First-principles data

CGe₂Si [P-4m2], neutral Ge-on-Si antisite, 32-atom cell by AM05 => density of states within about 0.4 eV of the Fermi level 0.086 states/eV per atom